DFT results

Q: What does HSE06 give for LiAlTe2 (I-42d)?
A: The calculated widest gap near the Fermi level is 3.134 eV and the calculated gap between filled and empty levels is 3.134 eV.

Task: estimate the rSCAN result for Na20Pd10S19O (Cm).
Answer: calculated widest gap near the Fermi level 1.178 eV and calculated gap between filled and empty levels 1.178 eV